Q: What does DFT (PBE) give for A15 Ta3Sb?
A: The heat of formation is -0.10 eV per atom.